With r²SCAN+rVV10, we obtain for CuO₅S₂ [C2/c] a maximum phonon wavenumber of 1123 cm-1, a highest LO phonon frequency at Γ of 1120 cm-1, an average phonon wavenumber of 429 cm-1, a Debye temperature θD from the average phonon frequency of 822 K, a max. phononic bandgap width of 335 cm-1 and a zero-point vibrational energy (ZPVE) of 79.7 meV atom⁻¹.
Calculations on Na₂PtSe₂ [Cmc2₁] with r²SCAN yield a largest linear electro-optic coefficient of 3.55 pm/V, a largest product of the cubed refractive index and the Pockels coefficient of 72.7 pm/V and a highest n³r normalized by the relative permittivity in the field direction of 4.63 pm/V.
Calculations on CsH2F3 [P212121] with r²SCAN (remark: signs depend on the cell's orientation) yield an e14 component of the piezoelectric stress tensor of 0.02 C/m2, an e25 component of the piezoelectric stress tensor of -0.01 C/m2 and an e36 component of the piezoelectric stress tensor of -0.01 C/m2.
With HSE06 + spin-orbit coupling, we obtain for electrons as charge carriers in As₄Ca₃Cu₂Mg₂ [P3̄m1] a S (300 K, doping 1e+18 cm⁻³) of -530 μV K⁻¹, a S (300 K, doping 1e+19 cm⁻³) of -333 μV K⁻¹, a S (300 K, doping 1e+20 cm⁻³) of -143 μV K⁻¹ and a S (300 K, doping 1e+21 cm⁻³) of -47 μV K⁻¹.
Calculations on BaO₉Si₄ [P6̄c2] with r²SCAN yield a pressure coefficient of the highest-frequency mode of 7.0 cm-1/GPa, a −d ln ω_max/d ln V of 0.87, a γ_min for phonon modes with ω ≥ 50 cm-1 of -2.5 and a bulk modulus (K) of 146 GPa.
With r²SCAN, we obtain for CsK₂O₈P₂Yb [P3̄m1] a u_rms of P along c at 298 K of 0.084 Å, a r.m.s. amplitude of thermal vibration of P transverse to the c-axis at T = 298 K of 0.072 Å, a u_rms of O along c at 298 K of 0.136 Å and a r.m.s. amplitude of thermal vibration of O transverse to the c-axis at T = 298 K of 0.124 Å.
With r²SCAN, we obtain for Ag3PO4 [R3c] a mean Ag on-site force constant of 67 N/m, a mean P on-site force constant of 885 N/m and a mean O on-site force constant of 289 N/m.
With HSE06 + spin-orbit coupling, we obtain for free holes in Ca₃In₂P₄ [Pnnm] a (S²σ/τ)_max at T = 300 K of 3.9 ×10¹⁰ W/(m K² s), a (S²σ/τ)_max at T = 600 K of 12 ×10¹⁰ W/(m K² s) and a (S²σ/τ)_max at T = 900 K of 24 ×10¹⁰ W/(m K² s).
Calculations on Ni2Si(P2O7)2 [C2/c] with r²SCAN+U and HSE06 yield an ωLO,max of 1321 cm-1.
With HSE06 + spin-orbit coupling, we obtain for electrons as charge carriers in S₄SeSn₅ [C2/m] a S (300 K, doping 1e+18 cm⁻³) of -173 μV K⁻¹, a S (300 K, doping 1e+19 cm⁻³) of -238 μV K⁻¹, a S (300 K, doping 1e+20 cm⁻³) of -80 μV K⁻¹ and a S (300 K, doping 1e+21 cm⁻³) of -25 μV K⁻¹.
Calculations on electrons as charge carriers in Bi₂CaO₆Zr [R3] with r²SCAN + spin-orbit coupling yield a (S²σ/τ)_max at T = 300 K of 10 ×10¹⁰ W/(m K² s), a (S²σ/τ)_max at T = 600 K of 19 ×10¹⁰ W/(m K² s) and a (S²σ/τ)_max at T = 900 K of 24 ×10¹⁰ W/(m K² s).
With r²SCAN, we obtain for CuP₃Sr₂Zn₂ [P6₃/mmc] (at 300 K) a κ_lat (a axis) of 7.0 W/(m K), a lattice thermal conductivity along the b axis of 7.0 W/(m K) and a lattice part of the thermal conductivity along c of 3.7 W/(m K).